{"compound": "MnTiBa2O6", "space_group": "Fm-3m", "method": "PBEsol", "remark": "not the ground state; doubtful", "hole conductivity effective mass (directional harmonic mean) [m_0]": 3.191}
{"compound": "TaTiC2", "space_group": "P4/mmm", "system": "uniaxially strained by +2% along [100], zero transverse strain", "method": "r2SCAN", "lowest optical phonon frequency at Γ (imaginary shown as negative) [1/cm]": 231.1}
{"compound": "Pb2CGe", "space_group": "P-4m2", "method": "PBEsol", "C13 [GPa]": 49.93, "C33 [GPa]": 63.68, "C44 [GPa]": 20.07, "Poisson's ratio from the Hill-averaged bulk and shear moduli": 0.393, "isotropic aggregate V_P [km s⁻¹]": 2.974, "transverse elastic wave velocity in the polycrystal [km s⁻¹]": 1.248}
{"compound": "BiSbSeTe2", "system": "two-dimensional (2D) nanosheet, +4.5% in-plane uniaxial strain perpendicular to the shortest lattice vector, other dimensions fixed", "method": "PW91", "ionization energy [eV]": 5.1}
{"compound": "GeSi2", "space_group": "I-4m2", "method": "PBE", "calculated smallest direct gap [eV]": 0.616}
{"compound": "CoCuGeO4", "space_group": "Imma", "method": "PBE+U", "ΔE_f [eV/atom]": -1.5}
{"compound": "Mn2RhGa", "space_group": "P4/mmm", "method": "PBE", "remark": "doubtful: it includes the strain energy of another functional's geometry", "ΔE_f [eV/atom]": -0.1}
{"compound": "rocksalt RbBr", "system": "external pressure of 4 GPa", "method": "LDA", "m_e* [m_0]": 0.33}
{"compound": "L12 AuCu3", "space_group": "Pm-3m", "system": "on the lattice of PdCu3", "method": "PBE", "nearest-neighbor distance averaged over all atoms [Å]": 2.632, "⟨d⟩ from the Au site to its 12 NNs [Å]": 2.632}
{"compound": "MoSTe", "space_group": "R3m", "system": "external pressure of 1 GPa", "method": "LDA", "remark": "without LO-TO splitting", "highest-frequency Γ mode without LO–TO splitting [1/cm]": 426}
{"compound": "rock-salt InN", "space_group": "Fm-3m", "method": "LAK", "calculated band gap [eV]": 0.5, "measured": "InN (phase not stated): band gap = 0.7 eV (typical value)"}
{"compound": "eskolaite (Cr2O3)", "method": "BLYP", "remark": "doubtful", "m_e* [m_0]": 3.52}